Computed values

When an O atom (bonded to 3 In; 3.07 Å from the defect) at an O vacancy holding one H (charge +1; as H on metal; the missing O was bonded to 1 In and 2 Ga; nearest metals Ga at 1.9 Å, In at 2.0 Å, Ga at 2.9 Å, In at 3.1 Å and Zn at 3.3 Å) in a-In–Ga–Zn–O with cation ratio In:Ga:Zn = 1:2:1 is calculated with r2SCAN meta-GGA (remark: not checked against measurements; a learned potential made the glass; includes a lasting rearrangement of the glass; without the cell's charged background, about 0.2 eV higher per unit of positive charge; with the core hole its sign may differ), the O 1s binding energy shift in the initial-state approximation, relative to the O mean in the pristine film is -0.43 eV and the ΔE_B(O 1s, initial state) with respect to the same site in the defect-free cell is -0.29 eV. We ran ωB97M-V without VV10//ωB97X-D3(BJ) on gaseous As(vinyl)2 (name: divinylarsenic) (remark: not checked against measurements) and found that its mean electronic polarisability at zero frequency is 13.3 Å³. When the reaction O-H* + Hf(NMe2)4 → O-Hf(NMe2)3* + HNMe2 (first ligand exchange) on hydroxylated monoclinic ZrO2(001), with 7.5 bridging OH per nm² (1.07 nm² cell) is calculated with r²SCAN+rVV10 (remark: this method missed its lab check on barriers; no saddle was found; the barrier from the intact adsorbed state is unknown), the E_a from the start of the path is 0.00 eV and the energetic span δE, max(E_j − E_i) with state j after state i, desorption included is 0.59 eV. We ran ωB97M-V/SMD//B3LYP-D4 on the aqueous cleavage of the Si-Si bond of SiH(OH)-SiH2 in the ring SiH(OH)(SiH2)3 (a cluster model of amorphous silicon) by OH⁻ (3 further explicit waters, etchant at 1 mol/L, an alternative to the lowest path found, direct path with no adduct) (remark: this method missed its lab check) and found that its largest free energy barrier at 25 °C measured from the reactants or any preceding minimum is 60.7 kJ/mol. When OsO2 in P42/mnm (r2SCAN structure) is calculated with r2SCAN meta-GGA, the ρ₀λ product along a (constant mean free path approximation) is 15.6 ×10⁻¹⁶ Ω m², the ρλ along the c axis at constant λ is 19.3 ×10⁻¹⁶ Ω m² and the resistivity × mean free path (constant MFP, based on direction-averaged conductivity) is 16.7 ×10⁻¹⁶ Ω m². When Rh2Sb in Pnma (r2SCAN structure, axes b < a < c) is calculated with HSE06 + Boltzmann transport with a constant mean free path (remark: the same calculation in r2SCAN missed its lab check), the single-band carrier concentration at 295 K from the absolute value of the mean R_H is 1.28 ×10²² cm⁻³ and the Hall mobility at 295 K normalized to a 1 nm mean free path is 2.03 cm² V⁻¹ s⁻¹. We ran DD-PBE0 on r²SCAN+rVV10 geometries on rutile TiO2 with 1 Al for Ti and 1 interstitial H in 8 formula units (lowest arrangement found, (110) film at 0% biaxial strain, space group P1) (remark: not checked against measurements) and found that its calculated E_gap is 3.49 eV. When the FCC Ag symmetric tilt grain boundary (Σ33, rotation axis [1-10], GB plane (225)) is calculated with DFT (PBEsol) (remark: not checked against measurements; a lower structure may exist; the work of separation may be too high; may not be converged; may depend on the cell's size), the work of separation into two free surfaces is 1.94 J m⁻². We ran r²SCAN-D4//ωB97X-D3(BJ) on the reactant complex (RC) of the protolysis ScBr3(g) + HCl(g) → ScBr2Cl(g) + HBr(g) (singlet) (remark: not checked against measurements) and found that its enthalpy minus the summed enthalpies of the isolated reactants, all at 298 K is -60.3 kJ/mol. We ran r²SCAN+rVV10 on tetragonal (P42/nmc) ZrO2:Ga with Ga at a cation-site fraction of 12.5% and compensating V_O at an O-site fraction of 3.12% (clamped to the polar phase's (111) plane at -2% biaxial strain, in its own lowest orientation, one quasi-random Zr28Ga4O62 cell) (remark: not checked against measurements; the tetragonal cell is distorted, and is tetragonal only on average) and found that its orientationally averaged ε_∞ is 4.93. When an In atom (bonded to 5 O; 3.88 Å from the defect) at an O vacancy (charge 0; the missing O was bonded to 2 In and 1 Zn; nearest metals In at 1.7 Å, In at 2.0 Å, Zn at 2.6 Å, Ga at 3.4 Å and Ga at 3.7 Å) in InGaZnO4 with an amorphous structure is calculated with r2SCAN meta-GGA (remark: such values missed their lab check, which had only other elements; a learned potential made the glass; the sign means little, as η is near 1), the C_Q(¹¹⁵In) is -188 MHz and the quadrupolar asymmetry parameter η_Q is 0.96. We ran transition-state theory on optB88-vdW//r²SCAN+rVV10 on (1-ethyl-1,4-cyclohexadiene)(ethylbenzene)ruthenium adsorbed on a full inhibitor layer of bis(dimethylamino)dimethylsilane (bound by SiMe2(NMe2)2 + H* → SiC4H12N* + C2H7N; 0.7 per nm²) on methyl-functionalized amorphous SiO2 (model of SiOCH) with 2.8 Si-CH3/nm² and 1.4 OH/nm² (1.45 nm² cell, gas at 10 Pa) (remark: not checked against measurements; one patch of a glass that a learned potential made; the slab may have a lower form; with estimated vibrations) and found that its common logarithm of the fraction of sites occupied by the intact molecule at equilibrium at 250 °C, disregarding reactions is -6.7. When substitutional boron on the silicon site (BSi) in FeSi-type ruthenium monosilicide is calculated with DD-RSH-CAM + a hydrogenic model with r²SCAN's band mass (remark: an unsure finite-size correction; a level near a band edge may be too shallow; spin-orbit coupling matters here, and is left out; this method missed its lab check), the trap level E_t − E_v (0/-1) is 0.00 eV and the trap depth E_c − E_t (0/-1) is 0.47 eV. We ran r2SCAN meta-GGA on a Zn atom (bonded to 4 O at 1.95 to 1.99 Å) in a-In–Ga–Zn–O with cation ratio In:Ga:Zn = 2:1:2 (defect-free, quenched sample 2) (remark: such values missed their lab check; a learned potential made the glass) and found that its nuclear quadrupole coupling constant C_Q of ⁶⁷Zn is 14.6 MHz and its quadrupolar asymmetry parameter η_Q is 0.32. When the vapor-phase conversion of NbCl5 and SiH(CH3)3 into NbHCl4 and SiCl(CH3)3 by exchange of ligands is calculated with ωB97X-D3(BJ), the entropy change from separated reactants to the transition state on the singlet potential energy surface at 298 K and 1 bar is -170.9 J/(mol K) and the ΔZPVE from the separated reactants to the singlet TS is 4.1 kJ/mol. When a Cl atom (bonded to Zr; one of 2 alike) of intact adsorbed ZrCl4 on clean Si(100)-p(2×2) surface with asymmetric dimers (coverage 0.85 per nm²) is calculated with PBEsol ΔSCF on r²SCAN+rVV10 geometries (remark: its lab check passed, but had no case like this; partly dissociated, with a bond stretched by over 18%; at best metastable, as a reacted form is lower), the Cl 2p3/2 binding energy (referenced to the vacuum level of the adsorbate-free surface, calibrated to one measured line) is 203.18 eV.